Simulation summary

With r2SCAN meta-GGA, we obtain for Ti_W substitutional defect at the coincidence-site interface of tetragonal-phase WSi2(110) and N-terminated TiN(111) (most energetically favourable site, 1 impurity atom per 0.71 nm², cell matching 4:9, misorientation 0.2°, strain on TiN 1.2%/0.4%) (remark: an idealized interface, with no sites tried inside the TiN) a nearest N neighbor distance of the Ti solute of 1.98 Å, a nearest Si neighbor distance of the Ti solute of 2.56 Å, a Bader charge of the Ti solute of 1.64 e, a μ_Hirshfeld(Ti solute) of 0.00 Bohr magnetons and a Voronoi volume V_V of solute Ti of 13.0 Å^3.